When monoclinic Mo$_2$S$_3$ (molybdenum(III) sulfide) in P2$_1$/m, monoclinic is calculated with r2SCAN, the interband ε2 (0.5 eV) is 12, the interband ε2 (0.75 eV) is 11, the interband ε2 (1 eV) is 9.9, the interband ε2 (1.25 eV) is 11, the interband ε2 (1.5 eV) is 10 and the interband ε2 (2 eV) is 11. When tetragonal La-Pd-Ga compound La$_2$PdGa$_{12}$ in P4/nbm, tetragonal is calculated with r2SCAN, the wavelength (dip in reflectance) is 650 nm and the reflectance (dip in reflectance) is 57 %. We ran r2SCAN on orthorhombic yttrium cobalt phosphide YCo$_5$P$_2$ in Immm, orthorhombic and found that its largest spin moment within a sphere is 1.02 μB. We ran r2SCAN on Sc5ZrRu6 in Immm and found that its states at the Fermi level is 0.59 per eV per atom. When tetragonal calcium platinum gold germanide CaPtAuGe$_2$ in P4/nmm, tetragonal is calculated with r2SCAN, the mean Bader basin volume (Ca) is 14.0 Å³, the mean Bader basin volume (Pt) is 25.5 Å³, the mean Bader basin volume (Au) is 23.7 Å³ and the mean Bader basin volume (Ge) is 17.4 Å³. When cubic potassium iron plutonium oxide K$_2$FePuO$_6$ in Fm-3m, cubic is calculated with r2SCAN+U, the energy above hull is 6 meV/atom, the density is 6.00 g/cm³ and the formation energy with spin-orbit coupling is -2.285 eV/atom. We ran r2SCAN on monoclinic cerium neodymium promethium nitride CeNd$_2$PmN$_4$ in P2/m, monoclinic and found that its nearest neighbours (Ce–N) is 2.50 Å, its nearest neighbours (Pm–N) is 2.54 Å and its nearest neighbours (Nd–N) is 2.56 Å. We ran r2SCAN on rhombohedral Y$_2$NS in R3m, rhombohedral and found that its calculated band gap is 0.00 eV. We ran r2SCAN+rVV10 on orthorhombic GeH$_4$ (monogermane) in P2$_1$2$_1$2$_1$, orthorhombic and found that its electron density of states mass is 0.51 m_e, its effective density of conduction states at 300 K is 9.2e+18 per cm³, its distance to the next conduction band is 0.69 eV, its hole mass is 3.6 m_e, its hole density of states mass is 8.6 m_e and its effective density of valence states at 300 K is 6.3e+20 per cm³. In experiments on LaPO4 (monazite, P21/c), the density is 5.08 g/cm³ (calculated from cell). When orthorhombic LaPO$_4$ (lanthanum(III) phosphate) in Cmcm, orthorhombic is calculated with r2SCAN, the energy above hull is 25 meV/atom, the cohesive energy is 6.39 eV/atom and the density is 4.62 g/cm³. We ran r2SCAN on monoclinic AgCoIO$_6$ in C2, monoclinic and found that its electron density of states mass is 2.9 m_e, its effective density of conduction states at 300 K is 1.3e+20 per cm³, its distance to the next conduction band of its spin is 0.11 eV, its hole mass is 5.4 m_e, its hole density of states mass is 5.8 m_e and its effective density of valence states at 300 K is 3.5e+20 per cm³. We ran r2SCAN on rhombohedral rhodium zinc germanide Rh$_3$Zn$_2$Ge$_2$ in R-3m, rhombohedral and found that its colour CIELAB (L*) is 79, its colour CIELAB (a*) is -2, its colour CIELAB (b*) is 12 and its colour CIELAB (C*) is 12. We ran r2SCAN+rVV10 shifted to the HSE06 gap on Zn2TeSe in P3m1 and found that its refractive index at 589 nm (across c) is 2.76 and its refractive index at 589 nm (along c) is 2.93. We ran r2SCAN on rhombohedral Ac-Mg-In compound AcMg$_4$In$_2$ in R-3m, rhombohedral and found that its permittivity at 633 nm (ε1) is -1.9 and its permittivity at 633 nm (ε2) is 34. When hexagonal hafnium zinc arsenide Hf$_6$ZnAs$_2$ in P-62m, hexagonal is calculated with r2SCAN, the field gradient Vzz (Zn) is -5.38 ×10²¹ V/m², the field gradient's asymmetry (Zn) is 0.00, the quadrupole coupling size (Zn) is 15.9 MHz, the highest NQR line (Zn) is 4.76 MHz, the field gradient Vzz (As) is 0.77 ×10²¹ V/m² and the field gradient's asymmetry (As) is 0.00. When hexagonal KCrO$_2$ (potassium chromite) in P6$_3$/mmc, hexagonal is calculated with r2SCAN+U shifted to the HSE06 gap, the onset of direct absorption at 1 per μm is 5.08 eV, the calculated onset above band gap is 0.21 eV, the onset of direct absorption at 10 per μm is 5.28 eV, the direct absorption at 589 nm is 0.00 per μm and the efficiency of an ideal solar cell 0.5 μm thick by direct absorption is 0.0 %. We ran r2SCAN on HfGa2-type TiAl$_2$ and found that its bulk modulus is 118 GPa. We ran r2SCAN+rVV10 on BiPdScSe3 in P21/m and found that its electron mass within layers is 1.1 m_e, its electron density of states mass is 0.74 m_e, its effective density of conduction states at 300 K is 1.6e+19 per cm³, its distance to the next conduction band is 1.02 eV, its hole mass is 0.73 m_e and its hole mass within layers is 0.56 m_e. When orthorhombic francium gadolinium mercury selenide FrGdHgSe$_3$ in Cmcm, orthorhombic is calculated with r2SCAN+rVV10, the energy above hull is 0.0 meV/atom, the density is 7.08 g/cm³ and the formation energy with spin-orbit coupling is -1.438 eV/atom. We ran r2SCAN on monoclinic NaIn(SeO$_4$)$_2$ in C2/m, monoclinic and found that its energy of formation is -1.18 eV/atom. We ran r2SCAN on tetragonal Mn-Rh-Pd compound Mn$_2$Rh$_9$Pd in P4/mmm, tetragonal and found that its mean Bader charge (Mn) is 0.92 e, its mean Bader charge (Rh) is -0.20 e and its mean Bader charge (Pd) is -0.06 e. When triclinic ordered Hg$_{0.5}$Zn$_{0.5}$F$_3$ in P-1, triclinic is calculated with HSE06, the calculated band gap is 0.44 eV. When C22H16Cl2N6O4 in P-1 is calculated with HSE06, the calculated band gap is 2.32 eV. When La3Si2O8F in C2/c is calculated with r2SCAN, the gap slope with pressure is 32.2 meV/GPa, the calculated gap slope with log volume is -3.49 eV, the calculated least direct gap slope with log volume is -3.49 eV and the hydrostatic bulk modulus is 108 GPa. We ran r2SCAN+U on triclinic Fe$_5$W(PO$_4$)$_6$ in P1, triclinic and found that its magnetisation is 0.32 T. We ran r2SCAN on orthorhombic Zr-Pd-Au compound Zr$_2$PdAu in Pmc2$_1$, orthorhombic and found that its states at Fermi level with spin-orbit coupling is 0.93 per eV per atom. When monoclinic yttrium manganese chromium oxide Y$_2$MnCrO$_6$ in P2$_1$/c, monoclinic is calculated with r2SCAN+U, the mean Bader charge (Y) is 2.24 e, the mean Bader charge (Mn) is 1.81 e, the mean Bader charge (Cr) is 1.84 e and the mean Bader charge (O) is -1.36 e. When BaAuIn2Al in I4mm is calculated with r2SCAN, the electrons per atom (filled shells, Ba 5p) is 6.0, the band centre from the Fermi level (filled shells, Ba 5p) is -13.59 eV, the electrons per atom (filled shells, Au 5d) is 9.6, the band centre from the Fermi level (filled shells, Au 5d) is -4.80 eV, the electrons per atom (filled shells, In 5s) is 1.2 and the band centre from the Fermi level (filled shells, In 5s) is -5.38 eV. We ran r2SCAN+rVV10 on trigonal cesium thallium silver bromide Cs$_3$Tl$_2$AgBr$_9$ in P-3m1, trigonal and found that its electrons per atom (filled shells, Cs 5p) is 6.0, its band centre from the Fermi level (filled shells, Cs 5p) is -7.88 eV, its electrons per atom (filled shells, Tl 6s) is 1.4, its band centre from the Fermi level (filled shells, Tl 6s) is -5.81 eV, its electrons per atom (filled shells, Tl 6p) is 1.3 and its electrons per atom (filled shells, Ag 4d) is 9.8. When monoclinic KAg(NO$_3$)$_4$ in P2$_1$/c, monoclinic is calculated with r2SCAN, the mean Bader basin volume (K) is 20.7 Å³, the mean Bader basin volume (Ag) is 15.3 Å³, the mean Bader basin volume (N) is 5.9 Å³ and the mean Bader basin volume (O) is 15.7 Å³. When the 119Sn Mössbauer spectrum of K2SnBr6 in P21/c is calculated with r2SCAN+rVV10, the isomer shift against CaSnO3 or SnO2 (Sn) is 1.05 mm/s, the quadrupole splitting (Sn) is 0.07 mm/s, the field gradient Vzz (Sn) is -0.88 ×10²¹ V/m² and the field gradient's asymmetry (Sn) is 0.32. When Hf3CN2 in P-3m1 is calculated with r2SCAN, the volume is 11.9 Å³/atom.